Simulation summary

1. C [Fd-3m], Cl on C's site, charge +1, spin 1, about C2v symmetry, nucleus: C with 4 C at 1.48 to 1.56 Å, 1.48 Å from the atom with the most spin, mean of 4 alike: DD-PBE0 on HSE06 geometries isotropic ¹³C hyperfine coupling a -8.30 MHz, axial ¹³C hyperfine coupling b (A∥ = a + 2b) 0.53 MHz, net spin on the atom (in its Voronoi cell) -0.002 electrons
2. β-SiC, O–vacancy complex (O_{C}–V_{C}), 3C polytype, charge +1, spin 1/2, about Cs symmetry, nucleus: C with 4 Si at 1.86 to 1.91 Å, 1.88 Å from the atom with the most spin, mean of 2 alike: HSE06 isotropic ¹³C hyperfine coupling a 11.6 MHz, axial ¹³C hyperfine coupling b (A∥ = a + 2b) 2.16 MHz, net spin on the atom (in its Voronoi cell) 0.020 electrons, net s spin on the atom (in its PAW sphere) 0.002 electrons, net p spin on the atom (in its PAW sphere) 0.010 electrons